First-principles data

HfCl4 adsorbed on a full inhibitor layer of butylamine (bound by BuNH2 + OH* → C4H10N* + H2O; 4.2 per nm²) on a-HfO2 with a surface OH coverage of 6.7 per nm² (supercell area of 1.19 nm²) was studied in ωB97M-V//r2SCAN+rVV10 (remark: not checked against measurements; it binds more strongly between the inhibitors; one patch of a glass that a learned potential made), where its molecular adsorption energy (negative if bound) equals -0.99 eV.

the wet-etch step in which aqueous OH⁻ cleaves SiH2F-H at the Si-H bond (1 M etchant, 3 more waters treated explicitly, associative channel) was studied in ωB97M-V/SMD//B3LYP-D4 (remark: this method missed its lab check), where its Δ‡G at 25 °C (greatest increase from the reactants or any preceding local minimum) equals 59.0 kJ/mol, its log10 of the per-bond transition state theory rate in s⁻¹ at 25 °C in 1 M etchant equals 2.5 and its base-10 logarithm of the second-order rate constant per bond in L/(mol·s) from the Eyring equation at 25 °C and infinite dilution equals 6.2.

Within scalar-relativistic ωB97M-V, the isolated neutral Mn–Mo diatomic system (ΔE = E_pair − ΣE_atom, lowest electronic state identified) (remark: not checked against measurements) is found to have a two-body interaction energy at 0.6 Å separation of 961.8 eV, a two-body interaction energy at 0.7 Å separation of 526.6 eV, a two-body interaction energy at 0.8 Å separation of 290.1 eV, a two-body interaction energy at 0.9 Å separation of 164.7 eV, a two-body interaction energy at 1 Å separation of 95.52 eV and a two-body interaction energy at 1.1 Å separation of 55.70 eV.

Within ωB97X-D3(BJ), gaseous Rh(C5Me5)(CO) (name: carbonyl(pentamethylcyclopentadienyl)rhodium) (remark: a ground state's spin is unsure) is found to have a length of the shortest bond between central Rh and ligand C of 1.847 Å, a center-to-ligand d_max(Rh–C) of 2.294 Å and a C-Rh-C5Me5 angle of 137 degrees.

A C atom (in C7H18NSi, which has no bond to the surface; bonded to 3 H and Si; C-Si 1.87 Å) of reacted trimethyl(pyrrolidino)silane (turned into C7H18NSi (with H from the slab, with no bond to the surface)) on TiN(111) with a mixed O/OH termination (O:OH = 2:1) filling all sites of the next N layer (adsorption density 1.08 nm⁻²) was studied in RPBE ΔSCF on r2SCAN+rVV10 geometries (remark: not checked against measurements; an idealized termination; other products may be lower; a charge-transfer final state, so the main line may lie higher), where its core-level C 1s binding-energy shift (relative to C bonded to 3 H and Si in gaseous SiMe3(NC4H8), after adding the adsorbate-free surface's work function) equals -0.15 eV.

A Ga atom (bonded to 5 O; 3.54 Å from the defect) at an O vacancy (charge 0; the missing O was bonded to 1 In, 1 Ga and 1 Zn; nearest metals In at 1.4 Å, Ga at 1.6 Å, Zn at 2.3 Å, Zn at 2.8 Å and Zn at 3.0 Å) in glassy InGaZnO4 was studied in r²SCAN (remark: such values missed their lab check; a learned potential made the glass), where its ⁷¹Ga quadrupole coupling C_Q (eQV_zz/h) equals 20.8 MHz and its EFG tensor asymmetry equals 0.77.

Within r2SCAN with HSE06 band edges, interstitial C in ferroelectric LiTaO3 (R3c) (in the growth that favours it most, with chemical potentials relative to the elements of 0 eV for C) (remark: a lower state may be missing; not checked against measurements) is found to have a formation energy E_f of the defect with charge -2 for a Fermi level at the top of the valence band of 13.82 eV and a formation energy (EF = Eg/2) of 1.39 eV.

the elementary step Al(CH3)3F* + TiF3* → Al(CH3)2F* + Ti(CH3)F3* on the Al-terminated (110) surface of γ-TiAl was studied in harmonic transition-state theory on optB88-vdW//rev-vdW-DF2 (remark: the same calculation in rev-vdW-DF2 missed its lab check on barriers; a lower minimum lies just before the saddle), where its log10 of the forward rate constant in s⁻¹ at 200 °C, per site at unit coverages equals 6.6, its log10 of the forward rate constant in s⁻¹ at 300 °C, per site at unit coverages equals 7.7 and its log10 of the forward rate constant in s⁻¹ at 400 °C, per site at unit coverages equals 8.5.

An O atom (bonded to 1 In and 3 Zn; 3.20 Å from the defect) at an O vacancy holding one H (charge +1; as H on metal; the missing O was bonded to 1 Ga and 2 Zn; nearest metals Ga at 1.8 Å, Zn at 2.0 Å, Zn at 2.5 Å, Zn at 3.5 Å and Zn at 3.7 Å) in a-In–Ga–Zn–O with cation ratio In:Ga:Zn = 1:1:2 was studied in r²SCAN (remark: such values missed their lab check; a learned potential made the glass), where its electric quadrupole coupling constant C_Q of the O-17 nucleus equals 1.59 MHz and its EFG tensor asymmetry equals 0.45.

Within r2SCAN-D4//ωB97X-D3(BJ), the process AsH(OH)(g) + e⁻ → As(OH)(g) + H⁺(g) + 2e⁻ (remark: not checked against measurements) is found to have a 0 K thermochemical threshold energy of 16.42 eV.

Within r2SCAN with HSE06 band edges, a substitutional Co impurity at the Al site in monoclinic ordered Sc0.125Al0.875N (No. 8) (ordered alloy, 2a site coordinated by 4 N at an average distance of 1.91 Å, under the growth conditions most favorable for this defect, Δμ_Co = 0 eV and Δμ_Al = -2.23 eV relative to the elemental phases) (remark: the host itself is unstable; the chemical potentials are unsure; an unsure finite-size correction; not checked against measurements) is found to have a formation energy E_f of the defect with charge -3 for a Fermi level at the top of the valence band of 15.36 eV.

gaseous Mo(O2CH)3⁻ (quintet, anion of: tris(formato)molybdenum) was studied in ωB97X-D3(BJ), where its length of the shortest bond between central Mo and ligand O equals 2.105 Å, its center-to-ligand d_max(Mo–O) equals 3.054 Å, its smallest angle between two Mo–O bonds at the same Mo atom equals 47 deg and its maximum O-Mo-O angle equals 164 deg.

Dissolved Co in cubic tungsten mononitride (WN) (No. 221) (rich limits from the elemental reference phases or the onset of spontaneous vacancy formation, neglecting secondary compound phases) was studied in RPBE on r2SCAN geometries (remark: not checked against measurements; this route is in doubt), where its equilibrium activation energy for diffusion by the interstitial mechanism, relative to its most stable site (W-rich limit) equals 5.29 eV and its equilibrium activation energy for diffusion by the interstitial mechanism, relative to its most stable site (N-rich limit) equals 5.29 eV.

magnesium-doped Hf0.5Zr0.5O2, antipolar orthorhombic phase (Pbca), 3.12% of cation sites doped, 1.56% of oxygen sites vacant as compensation (fully relaxed Zr16Hf15MgO63 supercell, one special quasi-random structure) was studied in HSE06 on r2SCAN+rVV10 geometries (remark: not checked against measurements), where its energy relative to the polar orthorhombic Pca2_1 phase equals -7.4 meV per formula unit.

Within r2SCAN+rVV10, SnCl4 on clean RuAl(110) (molecularly adsorbed at 1.00 per nm²) (remark: partly dissociated, with a bond stretched by over 18%; at best metastable, as a reacted form is lower in r2SCAN+rVV10) is found to have a Bader charge on the adsorbate (net, positive for electron loss) of -0.95 e and an adsorbate-induced work-function shift, Δφ of 0.94 eV.

gaseous IrBr (name: iridium monobromide) was studied in r2SCAN-D4//ωB97X-D3(BJ) (remark: not checked against measurements; includes a large, rough spin-orbit shift), where its vertical EA equals 1.86 eV.

A Ga atom (bonded to 4 O at 1.82 to 1.87 Å) (the lower in coupling of 2 such) in amorphous In-Ga-Zn oxide (In:Ga:Zn = 3:1:2) (defect-free, quenched sample 1) was studied in HSE06 on r2SCAN geometries (remark: such values missed their lab check; a learned potential made the glass), where its ⁷¹Ga quadrupole coupling C_Q (eQV_zz/h) equals 10.4 MHz.

Within PBEsol on rescaled r2SCAN geometries, a single Cl atom inserted into amorphous Ti37Al27C36 (averaged over supercells, no ZPE correction) (remark: not checked against measurements; a site's energy may be too low, if the glass itself settled; a most stable site has a host atom moved to another place, and a lower one may have been missed; for H in metallic glasses such barriers are mostly above the measured ones; a learned potential made the glass) is found to have a diffusion activation energy of 2.38 eV.

Within transition-state theory on ωB97M-V//r2SCAN+rVV10, the reaction O-H* + AlMe2(OiPr) → O-AlMe2* + iPrOH (AlMe2(OiPr) = isopropoxodimethylaluminium) at a full inhibitor layer of (dimethylamino)trimethylsilane (bound by SiMe3(NMe2) + H* → SiC3H9* + C2H7N; 2.8 per nm²), less one molecule per cell, on a-SiO2 with a surface OH coverage of 4.1 per nm² (lateral cell area 1.45 nm², under 10 Pa of gas) (remark: not checked against measurements; from a constrained structure, not a true saddle; one patch of a glass that a learned potential made; the slab has a lower form; the true top may be higher; with estimated vibrations) is found to have an activation energy of the reaction from the adsorbed state, from the local Arrhenius slope at 250 °C of 0.33 eV, a common logarithm of the forward reaction rate coefficient (per second, from the adsorbed state) at 250 °C of 9.8, a log10 of the backward rate constant (s⁻¹) at 250 °C of 5.7 and a log10 of the reaction probability at 250 °C of -0.1.

The band of the scissor of SiH2 bonded to two Ge (one mode per cell) at the reacting site after the step SiH2(g) → SiH2* (at the two atoms of one dimer (bare Ge and bare Ge)) on clean, 2×1-reconstructed (001) face of silicon (simulation cell of 2.4 nm²) was studied in PBEsol (remark: not checked against measurements; the product may have lower forms; rough, from few k-points), where its infrared band strength per cell, summed over the two in-plane axes equals 8.8 km/mol.

Within harmonic transition-state theory on r2SCAN+rVV10//rev-vdW-DF2, CH3OH* -> CH2OH* + H* on RhSi(011) with the MnP structure, Si-terminated, in the b < a < c setting (remark: the same calculation in rev-vdW-DF2 missed its lab check on barriers) is found to have a log10 of the forward rate constant in s⁻¹ at 200 °C of -2.3, a log10 of the forward rate constant in s⁻¹ at 300 °C of 0.2, a log10 of the forward rate constant in s⁻¹ at 400 °C of 1.9, a log10 of the backward rate constant in site⁻¹ s⁻¹ at 300 °C and unit coverages of 2.0 and a common logarithm of the reaction probability per molecule striking the surface from the gas at 300 °C of -7.4.

the MoOCl4 adsorbate on Mo(321) was studied in optB88-vdW//rev-vdW-DF2 (remark: the same calculation in rev-vdW-DF2 missed its lab check on binding energies), where its adsorption Gibbs free energy ΔG_ads(T, p) at T = 200 °C and p = 10 Pa, harmonic approximation equals -5.40 eV, its adsorption Gibbs free energy ΔG_ads(T, p) at T = 300 °C and p = 10 Pa, harmonic approximation equals -5.13 eV and its adsorption Gibbs free energy ΔG_ads(T, p) at T = 400 °C and p = 10 Pa, harmonic approximation equals -4.85 eV.

an O vacancy in amorphous In-Ga oxide (In:Ga = 1:1) (180-atom sample no. 5, Fermi level at the conduction band minimum, against ½O2) was studied in HSE06 (remark: a learned potential made the glass; not checked against measurements), where its ΔEf of the most stable configuration among the sites, q = +2 equals 2.11 eV and its ΔEf of the most stable configuration among the sites, q = 0 equals 2.55 eV.

the aqueous oxidation of the Ge-Ge bond of GeH(GeH3)(SiH3)-GeH3 (a cluster model of SiGe) by HO2⁻ (+3 explicit H2O, 1 M etchant, 1-step oxidation) was studied in B3LYP-D4/C-PCM (remark: this method missed its lab check; ωB97M-V's barriers for Ge and SiGe are far above those from measured etch rates), where its Gibbs free energy at 25 °C of the upper point relative to the lower point (points taken from the ωB97M-V barrier) equals 111.8 kJ/mol.